PET-MAD-S 1.6 (machine-learned potential) predicts that the Ag_{Au} defect (7-fold site) in Au4 Sb1 Sn2 in P2₁/m, no. 11 (site fraction 1/16) has a substitutional energy of 0.34 eV.
DFT (r2SCAN) gives a thin film exposing the (100) face of As2 Hf1 Ni1 (≈10-Å-thick layer with the outermost As substituted by P, indices in the ordered crystal's lattice basis) a workfunction of 4.61 eV.
DFT-PBEsol predicts that a neutral O vacancy (site 1 of 3) in Y3O4Cl in Cmcm (32-atom cell) has a calculated max. energy gap near E_F of 2.945 eV and a calculated electronic gap between occupied and empty levels of 0.880 eV.
OFR2 predicts that In1 Ir2 W1 in P4/mmm, no. 123 has a N(E) within ~0.2 eV of E_F of 0.445 states/eV per atom and a mean Fermi speed of 6.886 10⁵ m/s.
DFT-PBEsol predicts that the (11-20) surface of CsNaPH in P3m1 (15.2 Å film) has a surface energy of 0.35 J/m2.
PBEsol+SOC predicts that a (112̄0) slab of As2 Cu2 U1 in P3̄m1, no. 164 (6.0 Å thick film) has a net spin moment of 0.35 μ_B/atom.
EV93 gives Ag3 Te1 in I4/mmm, no. 139 a N(E) within ~0.2 eV of E_F of 0.161 states/eV per atom.
DFT-PBEsol gives the (100) surface of SrTe3 in P-421m (3.9 Å film) an ionization potential (IP) of 4.48 eV.
HSE06+D3(BJ) gives TiTe₂ (titanium(IV) telluride) in P6₃mc, no. 186 a N(E) within ~0.2 eV of E_F of 0.314 states/eV per atom.
BEEF-vdW gives As1 Se5 Y6 in C2/m, no. 12 a N(E) within ~0.4 eV of E_F of 0.465 states/eV per atom.
DFT (r2SCAN) predicts that the Vac_{Zn}× defect (site 1 of 4) in Mg3 Sc1 Zn8 in P3m1, no. 156 (relative to the pure elements, supercell of 36 atoms) has an E_f of 0.87 eV.
r2SCAN+D4 predicts that the (101) surface of Ca3Al2O6 in I4/mmm (10.8 Å film) has an ionization potential (IP) of 5.04 eV.
DFT (r2SCAN) predicts that the Vac_{Ta}× defect in Al1 Pd5 Ta1 in P4/mmm, no. 123 (cell size N_atoms = 28) has an avg. 1NN radial relaxation around the defect (+ outward, − inward) of -0.002 Å and a maximum displacement of a host atom from its unrelaxed position of 0.050 Å.
DFT (LDA) gives the Mg_{Ni} defect in δ-Al₃Ni₂ in P3̄m1, no. 164 (site fraction 1/12) a N(E) within ~0.4 eV of E_F of 0.267 states/eV per atom.
r2SCAN+D3(BJ) predicts that the Nb_{W}× defect (site 1 of 2) in Nb1 S4 W1 in R3m, no. 160 (cell size N_atoms = 36) has an avg. 1NN radial relaxation around the defect (+ outward, − inward) of 0.037 Å and a maximum displacement of a host atom from its unrelaxed position of 0.046 Å.
DFT-PBEsol predicts that the (110) surface of BaPdS2 in Cmcm (11.3 Å film) has an EA of 2.91 eV.
DFT (r2SCAN) gives a (100) slab of Ag2 Cu1 Sn1 in Pmmn, no. 59 (6.9 Å thick film) a surface energy of 0.77 J/m2.
DFT-PBEsol gives Be1 Mg1 Te4 Zn2 in Pm, no. 6 an E_f of -0.46 eV per atom.
DFT-PBEsol predicts that a (010) slab of Li₂O (dilithium oxide) in Pnma, no. 62 (7.7 Å thick film) has an ionization potential (IP) of 3.93 eV.
DFT (r2SCAN) predicts that a neutral Ge vacancy (site 3 of 3) in Ti4Pt4Ge3Si in R3m (36-atom cell) has a M_tot per cell of 2 μ_B and a maximum spin magnetic moment on a single atom of 0.239 μ_B.
mBEEF gives the (101) surface of NaAlPo2 in I4/mcm (5.3 Å film) an ionization potential (IP) of 4.96 eV.
mBEEF gives the (010) surface of IrPdSi2 in P21/m (5.3 Å film) a calculated band-gap energy of 0.00 eV.
PET-OMat-S (machine-learned potential) predicts that MgHf4N5 in I4/m has an elastic tensor component C44 of 145.6 GPa, a polycrystalline Poisson's ratio ν (Hill average) of 0.221, a v_L (polycrystal) of 6.229 km s⁻¹, an isotropic aggregate V_S of 3.726 km s⁻¹ and a Θ_D (elastic) of 544.9 K.
HISS gives a sheet of SiP2 a calculated max. energy gap near E_F of 2.646 eV and a calculated electronic gap between occupied and empty levels of 2.646 eV.